Relaxed structures from a DFT study of the bcc Mo(001) / Cu-terminated θ-CuAl2(001) junction

They can include metastable forms and reference structures, such as a clean host or a free molecule. Learned potentials proposed many of the starting structures, and made any amorphous part.

The stack (Al16Cu10Mo27), relaxed in r2SCAN under constraints:
53
Lattice="6.1515 0 0 0 6.1515 0 0 0 34" pbc="T T F"
Mo 1.538 1.538 6.5
Mo 4.614 1.538 6.5
Mo 1.538 4.614 6.5
Mo 4.614 4.614 6.5
Mo 0 0 8.102
Mo 3.076 0 8.102
Mo 0 3.076 8.102
Mo 3.076 3.076 8.102
Mo 1.538 1.538 9.704
Mo 4.614 1.538 9.704
Mo 1.538 4.614 9.704
Mo 4.614 4.614 9.704
Mo 3.078 -0.001 11.318
Mo 6.15 0.001 11.318
Mo 3.079 3.072 11.319
Mo 6.15 3.074 11.319
Mo 1.54 1.532 12.887
Mo 4.617 1.538 12.932
Mo 1.536 4.607 12.893
Mo 4.613 4.612 12.886
Mo 0.002 0 14.507
Mo 3.08 0.001 14.5
Mo 3.083 3.076 14.508
Mo 6.148 3.068 14.511
Mo 1.572 1.532 16.023
Mo 1.526 4.601 16.031
Mo 4.611 4.646 16.023
Cu 4.575 1.491 16.101
Al 6.006 2.929 17.522
Al 0.001 0.078 17.613
Al 3.162 3.071 17.606
Al 3.065 6.141 17.67
Cu 1.336 4.401 18.708
Cu 1.599 1.669 19.009
Cu 4.733 4.668 19.009
Al 3.748 0.661 20.376
Al 5.743 2.655 20.382
Al 2.697 3.707 20.519
Al 0.622 5.785 20.501
Cu 1.664 1.642 21.501
Cu 4.726 4.726 21.5
Al 5.691 0.661 22.739
Al 3.746 2.606 22.739
Al 0.67 3.737 22.739
Al 2.615 5.682 22.739
Cu 1.643 1.633 23.921
Cu 4.718 4.709 23.921
Al 3.746 0.661 25.104
Al 5.691 2.606 25.104
Al 2.615 3.737 25.104
Al 0.67 5.682 25.104
Cu 1.643 1.633 26.287
Cu 4.718 4.709 26.287

One of the parted halves (Al16Cu10), relaxed in r2SCAN with the first 12 atoms held:
26
Lattice="6.1515 0 0 0 6.1515 0 0 0 34" pbc="T T F"
Al 5.694 0.658 22.735
Al 3.749 2.603 22.735
Al 0.673 3.733 22.735
Al 2.619 5.678 22.735
Cu 1.646 1.63 23.918
Cu 4.722 4.706 23.918
Al 3.749 0.658 25.101
Al 5.694 2.603 25.101
Al 2.619 3.733 25.101
Al 0.673 5.678 25.101
Cu 1.646 1.63 26.284
Cu 4.722 4.706 26.284
Cu 4.437 1.313 16.503
Al 5.934 2.821 17.553
Al 6.114 0.09 17.725
Al 3.186 2.971 17.718
Al 2.972 6.066 17.759
Cu 1.313 4.349 18.487
Cu 1.545 1.682 19.085
Cu 4.755 4.604 19.056
Al 3.736 0.653 20.351
Al 5.706 2.614 20.405
Al 2.676 3.726 20.46
Al 0.668 5.738 20.45
Cu 1.669 1.638 21.529
Cu 4.732 4.73 21.519

One of the parted halves (Al16Cu10), relaxed in r2SCAN with the first 12 atoms held:
26
Lattice="6.1515 0 0 0 6.1515 0 0 0 34" pbc="T T F"
Al 5.694 0.658 22.735
Al 3.749 2.603 22.735
Al 0.673 3.733 22.735
Al 2.619 5.678 22.735
Cu 1.646 1.63 23.918
Cu 4.722 4.706 23.918
Al 3.749 0.658 25.101
Al 5.694 2.603 25.101
Al 2.619 3.733 25.101
Al 0.673 5.678 25.101
Cu 1.646 1.63 26.284
Cu 4.722 4.706 26.284
Cu 1.636 1.629 16.871
Cu 4.724 4.703 16.869
Al 5.698 0.646 17.965
Al 3.727 2.621 17.958
Al 0.666 3.719 17.966
Al 2.631 5.698 17.96
Cu 1.642 1.629 19.197
Cu 4.721 4.705 19.195
Al 3.75 0.661 20.344
Al 5.688 2.598 20.346
Al 2.614 3.733 20.349
Al 0.676 5.677 20.349
Cu 1.645 1.631 21.553
Cu 4.721 4.706 21.552
